Simulation summary

F-43m 3C-SiC with Se impurities filling 3.12% of the C sites (N_Se = 1.5×10²¹ cm⁻³), periodic dopants in charge state q = 0, undoped lattice parameters from r2SCAN, w/o SOC by LAK on r²SCAN geometries (remark: not checked against measurements) => spectral weight of the band crossing E$_{F}$ after unfolding 55 %, Se-projected weight of the band at E$_{F}$ 4.2 %, projection of the pristine host band onto the atom the dopant replaces, at the Fermi surface 0.9 %